Fe<sub>2</sub>Th in Fd-3m; AM05; density of states within about 0.2 eV of the Fermi level: 1.360 states/eV per atom; spin polarisation near the Fermi level: -53.81 %; largest spin moment on one atom: 1.650 μB